Ca3Ga2O6 (space group I4/mmm) (at 6 GPa) was studied in r2SCAN, where its lowest zone-center optical phonon frequency (negative if imaginary) equals 99.47 cm^-1, its relative permittivity εr (electronic contribution, averaged over directions) equals 3.703, its n∞ (orientational average) equals 1.924 and its linear birefringence (e-ray index minus o-ray index) equals -0.035. Within r2SCAN, Y₃S₂ (space group R-3m) is found to have a lowest zone-center optical phonon frequency (negative if imaginary) of 96.01 cm^-1. NbSi2C3 (space group Imm2) was studied in PET-OMat-S (machine-learned potential), where its lowest zone-center optical phonon frequency (negative if imaginary) equals 169.3 cm^-1. Within vdW-DF3-opt1, CsRbMg2P2 (space group P4mm) is found to have a lowest zone-center optical phonon frequency (negative if imaginary) of 68.32 cm^-1. Cd₆SeS₅ (space group P-62m) was studied in LDA, where its lowest zone-center optical phonon frequency (negative if imaginary) equals 65.08 cm^-1. Within PET-OMat-S (machine-learned potential), Hf2Sn (space group Cmmm) (+2% biaxial strain in the (100) plane) is found to have a lowest zone-center optical phonon frequency (negative if imaginary) of 82.61 cm^-1. 2H-WS₂ (shear strain of +2.25% between the [0001] and [1-100] directions) was studied in rVV10, where its lowest zone-center optical phonon frequency (negative if imaginary) equals 22.79 cm^-1. Within r2SCAN, ScZrZnCd (space group I4/mmm) (using the YZrZnCd cell parameters) is found to have a lowest zone-center optical phonon frequency (negative if imaginary) of 73.54 cm^-1. Within HSE06, RuTi3CN (space group Amm2) is found to have a lowest zone-center optical phonon frequency (negative if imaginary) of -57.04 cm^-1. breithauptite (NiSb) was studied in BEEF-vdW, where its lowest zone-center optical phonon frequency (negative if imaginary) equals 125.1 cm^-1. Within HSE06, Pb₄SSe₂Te (space group R3m) (3 GPa) is found to have a lowest zone-center optical phonon frequency (negative if imaginary) of 39.35 cm^-1. Within HSE06, W₃S₈O (space group Cmmm) (2 GPa) is found to have a lowest zone-center optical phonon frequency (negative if imaginary) of -525.0 cm^-1.